Compound  Space group  System  Functional  Substitution energy E_sub [eV]
GaAl₅As₃Sb₃  P3m1  substitutional Si impurity at the As site (next to 3 Al and 1 Ga), 1 out of 12  DFT (r2SCAN)  1.80
La₄Au₃Ag  Pm  substitutional Zn impurity at the Ag site, 1 out of 4  hybrid DFT (HSE06)  0.08
Ca₂IrNi₄Sb₃  C222  substitutional Ge impurity at the Sb site (4-fold site), 1 out of 9  PET-OMat-S (machine-learned potential)  -0.06
YRhAu₂  P4/mmm  substitutional Hf impurity at the Y site, 1 out of 8  MACE-MPA-0 (machine-learned potential)  0.28